According to HSE06, hydrogen interstitial near the interface between orthorhombic Hf0.5Zr0.5O2(100) and amorphous SiO2 (host a-SiO2, depth from interface 2: 2.7 Å, bonded neighbors: 1 O at q = +1, 1 Si and 1 Zr at q = -1) (remark: one site in one model; its depth differs with its charge; this method missed its lab check) has a spacing of the (q/q−1) and (q+1/q) charge transition levels, U_eff = ε(q/q−1) − ε(q+1/q), at q = 0 of -4.19 eV.

According to transition-state theory on ωB97M-V//r2SCAN+rVV10 with a CCSD(T) cluster correction, the reaction O-SiH3* + N2H4 → O-SiH2(NHNH2)* + H2 (co-reactant's ligand exchange; following O-H* + SiH3(NiPr2) → O-SiH3* + HNiPr2; the grafted Si is bonded to one O of the surface) on OH-terminated α-cristobalite SiO2(101), 4.9 single SiOH/nm² (1.63 nm² simulation cell) (remark: r2SCAN+rVV10 missed its lab check on barriers; a higher saddle may lie on the way) has a log10 of the gas-surface reaction rate in s⁻¹ per free site at a reactant gas pressure of 1 Torr and 100 °C of -9.4, a log10 of the gas-surface reaction rate in s⁻¹ per free site at a reactant gas pressure of 1 Torr and 200 °C of -7.4, a log10 of the gas-surface reaction rate in s⁻¹ per free site at a reactant gas pressure of 1 Torr and 300 °C of -6.1, a log10 of the gas-surface reaction rate in s⁻¹ per free site at a reactant gas pressure of 1 Torr and 400 °C of -5.2, a log10 k (s⁻¹) for barrier crossing from the adsorbed state, 100 °C of -8.1 and a log10 k (s⁻¹) for barrier crossing from the adsorbed state, 200 °C of -3.9.